Calculated properties

Crystal & Space group & Case & Method & Remark & Result \\
\hline
GaP (F-43m) with Si on 1.56% of the P sites (3.9×10²⁰ cm⁻³) & - & periodic array of neutral dopants, at the undoped r2SCAN lattice, no spin-orbit coupling & LAK on r2SCAN geometries & the same calculation in HSE06 missed its lab check & hole conductivity effective mass 0.531 m0; bare free-carrier plasmon energy 1.00 eV \\
C54 TiSi2 (113) twin boundary with Mo substituting for Ti & - & 2.79 solute atoms per nm², with a the shortest axis and c the longest & PBEsol + Landauer transport & the same calculation in r2SCAN missed its lab check on pure metals' clean boundaries; the solute hardly binds there; the solute's site lies off the boundary plane; may not be converged & ΔγGB (specific resistance change from the clean GB) 0.41 fΩ m²; specific resistance (resistance × area) 2.07 fΩ m²; mean electron reflectivity 55.4 %; ballistic Landauer conductance per unit area 0.2678 ×10¹⁵ S/m² \\
Ga-site vacancy close to the Al2O3/In0.5Ga0.5As(001) interface (As-terminated substrate) & - & 2.4 Å into the In0.5Ga0.5As from interface 2, the lower As-terminated (001) face of In0.5Ga0.5As against Al2O3, at a site bonded to 4 As & HISS & one site in one model; a metastable level in HSE06; the defect moves or rebonds away from this site; not converged with the cell's size; the same calculation in HSE06 missed its lab check & +3/+2 trap level above the In0.5Ga0.5As valence band edge 0.75 eV; 0/-1 trap level above the In0.5Ga0.5As valence band edge 0.77 eV \\
interstitial O atom near the interface of HfO2 with GaN(0001) & - & 1.0 Å into the amorphous HfO2 from interface 1, the Ga face, (0001), of GaN against HfO2, bonded to 2 Ga + 1 N at charge +2, bonded to 1 Ga + 2 Hf at charge -2 & HSE06 & one site in one model; the defect moves or rebonds away from this site; its depth differs with its charge; this method missed its lab check & +2/0 trap level above the GaN valence band edge 0.56 eV; thermodynamic transition level (+2/0), energy below the conduction band edge of GaN 2.65 eV; E(+2/0) − EV, with EV of amorphous HfO2 1.56 eV; thermodynamic transition level (+2/0), energy below the conduction band minimum of amorphous HfO2 3.99 eV \\
beta-silicon nitride & P6_3/m & (V_N–Hf_Si) defect complex, on the N site with 3 Si neighbours at a mean 1.73 Å, net spin 0 μB at charge +1 and 1 μB at charge 0 & r²SCAN & such energies were too low in their lab check & vertical emission energy for radiative capture of an electron by the defect in charge state +1 2.63 eV; E_abs for electron photoemission to the conduction band from q = 0 (vertical) 4.22 eV; vertical PL energy, valence band hole captured by the defect at q = 0 0.77 eV; vertical photoionisation energy for hole release from charge state +1 2.36 eV \\
HCHO* dissociation into CH2* + O* on the Mo(110) surface at an acac coverage of 2.3 nm⁻² & - & 1.75 nm² cell, acac: acetylacetonate & optB88-vdW//rev-vdW-DF2 & the same calculation in rev-vdW-DF2 missed its lab check on clean surfaces' barriers; the layer has a lower arrangement that the search missed; the clean surface's cell may differ in width & ETS(covered) − ETS(clean), both relative to the gas phase 0.65 eV \\
silicon-I & - & (Li_i–Zn_Si) defect complex, charge 0, spin 1/2, about C1 symmetry, nucleus: Si with 4 Si at 2.36 to 2.37 Å, 7.69 Å from the atom with the most spin & HSE06 & probably depends on the cell's size; the isotropic part lacks core polarization & eigenvalue of A(²⁹Si) closest to zero -3.83 MHz; intermediate-magnitude principal value of the ²⁹Si hyperfine tensor -4.27 MHz; silicon-29 hyperfine interaction along the principal axis of strongest coupling -14.5 MHz \\
monoclinic hafnium oxide & P2_1/c & (Nb_Hf–Al_Hf) defect complex, charge +1, spin 1/2, about C1 symmetry, nucleus: Al with 6 O at 1.84 to 2.09 Å, part of the defect, 2.07 Å from the atom with the most spin & r2SCAN on HSE06 geometries & a lower, rearranged state exists & local spin population from Voronoi analysis -0.009 electrons \\
A-type lanthanum oxide & - & Ge_La center, charge 0, spin 1/2, about C3v symmetry, nucleus: La with 7 O at 2.35 to 2.67 Å, 3.48 Å from the atom with the most spin, mean of 3 alike & DD-PBE0 on HSE06 geometries & this charge is never the stable one; the isotropic part lacks core polarization & A_iso(¹³⁹La) 16.1 MHz; axial component T of the ¹³⁹La A-tensor (A∥ = a_iso + 2T) 0.69 MHz \\
wurtzite AlN & P63mc & Be on Al's site next to Ge on Al's site, charge -1, spin 1/2, about Cs symmetry, nucleus: N with 1 Be at 1.79 Å, 2 Al at 1.89 Å and 1 Ge at 1.95 Å, 1.95 Å from the atom with the most spin & HSE06 & this charge is never the stable one & smallest-magnitude principal value of the ¹⁴N hyperfine tensor 50.7 MHz; intermediate-magnitude principal value of the ¹⁴N hyperfine tensor 50.9 MHz; ¹⁴N HFC tensor principal value of greatest magnitude 70.8 MHz; part of the ¹⁴N hyperfine constant a_iso due to core-electron spin polarization -5.79 MHz \\
short-circuited W(110)/Pca2_1-ZrO2(001)/W(110) heterostructure & - & 8 cation planes thick, bcc W strained to fit the film, abrupt single-domain model, polarization counted from cubic fluorite, with 1 O added for each outermost cation at its top interface & r2SCAN+rVV10 & not checked against measurements & ΦBn(P↑) − ΦBn(P↓), averaged over both interfaces -0.53 eV; ΔE (Pup state minus P_down state) -0.06 J/m²; bias VTE on the top electrode for degenerate ±P states (linear approximation) 0.06 V \\
amorphous In-Ga-Zn-O (In:Ga:Zn = 1:3:6) & - & Zn atom (bonded to 4 O; 3.82 Å from the defect) at an O vacancy with one H 4.2 Å away (charge -1; as H on metal; the missing O was bonded to 1 Ga and 3 Zn; the metals nearest to the vacant site are Zn at 1.4 Å, Zn at 1.4 Å, Zn at 1.6 Å, Zn at 3.4 Å and Zn at 3.4 Å) & LAK on r2SCAN geometries & such values missed their lab check; a learned potential made the glass; metals trap two of the electrons, and in HSE06 such forms are almost never as stable as charge +1 & QCC C_Q for Zn-67 -15.9 MHz \\
interstitial La in amorphous Ni60Nb40 & - & relaxed from the largest voids, mean over sites & PBEsol on r2SCAN geometries & the same calculation in r2SCAN missed its lab check; a learned potential made the glass; other atoms move most in some hops; single hops understate the barrier to diffusion & energy barrier of the most facile single hop 1.82 eV \\
Rh(hfac)(CO)2* → Rh(CF3C(O)CC(CF3)O)(CO)2* + H* on Rh(111) + 7.6 O/nm² & - & 1.57 nm² cell, hfac: hexafluoroacetylacetonate & RPBE//rev-vdW-DF2 & the layer has a lower arrangement that the search missed; the barrier may be too high, as the path starts above the reactants' lowest state; the surface itself rearranges; the layer rearranges into a higher form than its reference, and a lower one may exist; the search may have missed a lower arrangement of the layer & transition-state energy relative to the gas-phase reactant 3.74 eV; ETS(covered) − ETS(clean), both relative to the gas phase 2.86 eV \\
amorphous HfO2 on amorphous InGa3Zn2O8 & - & O vacancy with added 2 F (charge 0; 0.2 Å into the amorphous HfO2 from the interface; nearest its centre are F at 1.1 Å, F at 1.3 Å and Hf at 1.9 Å) in a stack & PBEsol on HSE06 geometries & atoms' shifts narrowly missed their lab check; one small model of the interface; includes a wider rearrangement of the stack; a lower structure may be missing & change in initial-state Hf 4f binding energy caused by the defect at one atom 1.9 Å from its centre 0.07 eV; change in initial-state Hf 4f binding energy caused by the defect at one atom 2.0 Å from its centre 0.41 eV; change in initial-state O 1s binding energy caused by the defect at one atom 2.3 Å from its centre -0.21 eV; change in initial-state O 1s binding energy caused by the defect at one atom 2.6 Å from its centre 0.25 eV; change in initial-state In 3d binding energy caused by the defect at one atom 2.6 Å from its centre 0.34 eV; change in initial-state O 1s binding energy caused by the defect at one atom 2.8 Å from its centre 0.20 eV \\
Ta2C (tantalum hemicarbide) & P-3m1 & Au_Ta center, rich limits set by the pure elements or spontaneous vacancies, ignoring other compounds & r²SCAN & not checked against measurements & Au impurity formation energy in the Ta-rich limit, referenced to bulk Au 3.61 eV; Au impurity formation energy in the C-rich limit, referenced to bulk Au 2.51 eV \\